Calculated properties

r2SCAN+rVV10 predicts that a free-standing (001) film of 6 cation layers cut from polar orthorhombic (Pca21) HfO2 (polar axis c, 1×2 cell, with 2 × (OH⁻ added on the positive face and H⁺ added on the negative face), doped with 2 Lu for Hf and 1 O vacancy per 52 Å² cell, dopants in the outermost cation layer at the polarization's negative face) (remark: not checked against measurements; sensitive to the arrangement of H) has a change on doping in the vacuum-level step (polarization's positive face minus polarization's negative face) of 0.18 eV.